We ran ωB97M-V//ωB97X-D3(BJ) on the gas-phase protolysis Ru(EtCp)(dmpd) + HI → Ru(EtCp)I + Hdmpd (Hdmpd: 2,4-dimethyl-1,3-pentadiene, dmpd: 2,4-dimethylpentadienyl) and found that its κ_Eckart (highest TS, 100 °C) is 1, its κ_Eckart (highest TS, 200 °C) is 1, its κ_Eckart (highest TS, 300 °C) is 1 and its κ_Eckart (highest TS, 400 °C) is 1.
When gaseous YBr3 is calculated with PBE0-D3(BJ), the central-atom-to-ligand Y-Br distance is 2.580 angstrom, the IAO partial charge of the central Y atom is 1.20 e and the central-atom Y charge from Bader charge analysis is 2.08 e.
We ran DD-r2SCAN on Al on Hf's site next to interstitial H in monoclinic HfO2 in P21/c (net spin 1 μB at charge -1 and 0 μB at charge -2, in a metastable form at charge -2) (remark: one charge is never the lowest (negative U); a lower electronic state was found; depends on the cell's size; the host also self-traps holes; such values missed their lab check) and found that its vertical PL energy, valence band hole captured by the defect at q = -2 is 5.43 eV.
When the elementary step *Zn(C2H5)2F + *WF5 → *W(C2H5)F5 + *Zn(C2H5)F on the W(110) surface is calculated with rev-vdW-DF2 (remark: this method missed its lab check; an adsorbate has partly split; a reactant or product has no intact minimum; further bonds break past the saddle), the ETS − EIS, with the reactants adsorbed separately as the initial state is 1.06 eV.
We ran HSE06 ΔSCF on r2SCAN+rVV10 geometries on a Cl atom (bonded to B; accepting an H bond from O; one of 3 alike) of intact adsorbed BCl3 on amorphous Al2O3 with 7.2 OH per nm² (coverage 0.90 per nm²) (remark: its lab check passed, but had no case like this; one small patch, and a learned potential made the glass; the surface is metastable, as it has a lower form; a bond of the surface opens) and found that its Cl 2p3/2 XPS binding energy referred to the vacuum level of the surface before adsorption and calibrated to a single measured peak is 204.18 eV.
When the surface reaction TiCl4* + AlCl3* → AlCl4* + TiCl3* on the Al-terminated γ-TiAl(110) surface is calculated with harmonic transition-state theory on RPBE//rev-vdW-DF2 (remark: close to its periodic image, so may depend on the cell's size), the log10 of the forward rate constant in s⁻¹ at 200 °C, per site at unit coverages is 0.1, the log10 of the forward rate constant in s⁻¹ at 300 °C, per site at unit coverages is 2.3 and the log10 of the forward rate constant in s⁻¹ at 400 °C, per site at unit coverages is 3.8.
When wurtzite GaN doped with 16.7% Y on the cation sites ((0001) film at +1% biaxial strain, one quasi-random Ga40Y8N48 cell, uniform polarization reversal through the layered hexagonal structure) is calculated with PBEsol (remark: not checked against measurements), the ΔEsw (switching barrier) is 377.2 meV per formula unit and the total energy change on polarization reversal with the dopant configuration frozen is 1.6 meV per formula unit.
We ran RPBE on regular Zn-O bond near the a-Al2O3/a-InGaZn4O7 interface (0.1 Å into the amorphous InGaZn4O7 from interface 2, total charge 0, reaction: Zn-O + H2O → Zn-OH + H-O) (remark: one path at one site in one model; the bonds that change differ from those named; an end point may not be fully relaxed; more than one step, with one saddle converged; not checked against measurements) and found that its barrier for the forward reaction is 1.57 eV.
When gaseous Ru(CO)2(N2)⁺ (doublet, cation of: dicarbonyl(dinitrogen)ruthenium) is calculated with ωB97X-D3(BJ), the Ru Hirshfeld charge is 0.57 e, the lowest Hirshfeld charge on any carbonyl ligand is 0.11 e, the most positive Hirshfeld charge on a single CO ligand is 0.13 e, the Hirshfeld charge on the dinitrogen ligand is 0.18 e, the Ru Hirshfeld spin population is 0.98 and the Hirshfeld α − β electron population per carbonyl ligand is 0.01.
We ran r2SCAN on interstitial N at the (101) twin boundary in C54 TiSi2 (most stable site, one solute atom per 0.80 nm², with a the shortest axis and c the longest) and found that its distance from the N solute to the nearest Si atom is 1.84 angstrom, its distance from the N solute to the nearest Ti atom is 2.08 angstrom, its net atomic charge of the N solute (Bader) is -2.37 e and its V_Vor(N solute) is 8.3 Å^3.
We ran RPBE on ruthenium at the commensurate interface between Cu(111) and the Ta-terminated (0001) surface of trigonal Ta2N (one solute atom per 0.72 nm², matched at 13:9 surface cells, rotated by 13.9°, Ta2N strained by -1.2% and -1.2%) (remark: the same calculation in r2SCAN missed its lab check; an idealized interface, with no sites tried inside the Ta2N; the conductor would break within itself first) and found that its Rice-Wang change in work of separation per solute atom, solute on the Cu fracture surface (negative if embrittling) is 0.86 eV.
When a Ga atom (bonded to 4 O; 3.94 Å from the defect) at an O vacancy holding one H (charge +1; as H on metal; the missing O was bonded to 4 In; nearest metals In at 2.0 Å, In at 2.4 Å, In at 2.5 Å, In at 2.6 Å and In at 3.2 Å) in amorphous In-Ga oxide (In:Ga = 3:1) is calculated with r2SCAN (remark: not checked against measurements; a learned potential made the glass; without the cell's charged background, about 0.2 eV higher per unit of positive charge; with the core hole its sign may differ), the Ga 1s binding energy shift in the initial-state approximation, relative to the Ga mean in the pristine film is -0.09 eV and the Ga 1s BE shift (initial state only, same atom, defective minus pristine) is 0.00 eV.
When a surface O atom (bonded to H and 2 Zn; accepting an H bond from O; 0.1 Å above the adsorbate-free surface's top heavy atom) beside reacted EtOH (split into C2H5O (on Zn) and H (on O)) on hydroxyl-terminated wurtzite ZnO(0001) with bridging OH at a surface density of 5.6 nm⁻² (coverage 0.92 per nm²) is calculated with r2SCAN ΔSCF on r2SCAN+rVV10 geometries (remark: the slab has an unscreened polarization field; the slab's own field lowers the top's lines by roughly 0.2 eV against the substrate's; other products may be lower), the O 1s XPS binding energy referred to the vacuum level of the surface before adsorption and calibrated to a single measured peak is 534.71 eV, the O 1s chemical shift referenced to the substrate's own O 1s line is 1.43 eV and the initial-state contribution to the O 1s core-level shift relative to the substrate peak is 0.36 eV.
When a C atom (bonded to 3 H and C) of intact adsorbed Si(nPr)Cl3 on pristine TiN (100) facet (coverage 0.86 per nm²) is calculated with r2SCAN on r2SCAN+rVV10 geometries (remark: at best metastable, as a reacted form is lower; a bond of the surface opens; the hole is probably overscreened in this small cell), the Bader charge on C in the core-hole state, including the charge of the hole is -1.14 e and the extra electrons in the adsorbate's Bader volumes with the core hole relative to the ground state (overestimate of charge transfer) is 0.51.
When the AlHF⁻ + H dissociation channel of electron attachment to an isolated AlH2F molecule is calculated with r2SCAN-D4//ωB97X-D3(BJ) (remark: not checked against measurements), the reaction threshold energy from thermochemistry at 0 K is 2.26 eV.
We ran LAK on r2SCAN geometries on an O atom (bonded to 1 Ga and 3 Zn; 2.95 Å from the defect) at interstitial H (charge -1; as H on metal; nearest metals Zn at 1.6 Å, In at 2.1 Å, Zn at 2.5 Å, Ga at 2.5 Å and Zn at 3.2 Å) in amorphous indium gallium zinc oxide with an atomic ratio of In:Ga:Zn = 2:1:2 (remark: such values missed their lab check; a learned potential made the glass; usually not the lowest form at this charge; includes a lasting rearrangement of the glass) and found that its nuclear quadrupole coupling constant C_Q of ¹⁷O is -2.08 MHz.